Calculated properties

Within DFT-PBEsol, Cs3RbLi3Te3 (No. 129) is found to have a ΔHf of -0.94 eV/atom. Within DFT-r2SCAN, Sc5O7 (C2/m) is found to have a ΔHf of -3.69 eV/atom. Within DFT-r2SCAN, Ag3Ir3O11 (No. 201) is found to have a ΔHf of -0.42 eV/atom. AgCu3TiS4 (No. 215) was studied in DFT-HSE06, where its ΔHf equals -0.74 eV/atom.